First-principles data

| Crystal | Space group | Case | Functional | Remark | Result |
|---|---|---|---|---|---|
| ScZr₇ | P6̄m2 | - | r²SCAN | - | ρ_calc 6.03 g/cm^3; decomposition energy (negative if stable) 17 meV per atom; atomisation energy per atom 5.48 eV/atom; N(E_F) 0.65 per eV per atom |
| BiLu₁₅O₁₆Se₈ | Cm | (403̄) face | r²SCAN | - | surface energy σ 0.7 J m⁻² |
| FeLaO₆Te | P3̄1c | - | HSE | - | E_f -2.0 eV/atom |
| Al₄Co₂Fe | I4/mmm | (101) face | RPBE | - | ΔE_H (RPBE) -0.57 eV |
| As₃CuGeSi | Cm | (010) face | RPBE | on (010), C next to As, O to Si | dissociative adsorption barrier of gas-phase CO₂ (RPBE) 1.002 eV; RPBE transition-state energy for CO₂ dissociation 1.00 eV; DFT-RPBE energy of side-by-side CO₂ dissociation products 0.98 eV |
| Ga₃Ir₄Mn | Pmmm | (112) face | r²SCAN | - | surface energy σ 1.7 J m⁻² |
| N₃NaSi₂ | Cmc2₁ | - | r²SCAN | - | net magnetization 0.0 μB per atom |
| As₃KO₁₂Zr₂ | R3̄c | - | the Bethe-Salpeter equation (on r2SCAN's bands) | - | BSE-calculated electron–hole binding energy of the lowest-lying spin-singlet exciton 1.422 eV; splitting between the lowest singlet and the lowest bright exciton 260 meV; energy of the first non-dark singlet exciton relative to the lowest singlet 260 meV |
| InScTe₂ | R3̄m | neutral vacant indium site (Va_In) | r²SCAN | - | change in total supercell magnetisation on introducing a vacancy 0.00 μ_B |
| cubic Laves phase CaPt₂ | - | (100) face | r²SCAN | - | vacuum work function 3.5 eV |
| GdSbTe₃ | R3m | - | r2SCAN+rVV10 | - | degree of elongation of the equilibrium particle shape 1 |
| HfMoSi | Pnma | - | r²SCAN | - | ρ_calc 10.18 g/cm^3; decomposition energy (negative if stable) -63 meV per atom; atomisation energy per atom 6.29 eV/atom; N(E_F) 0.38 per eV per atom |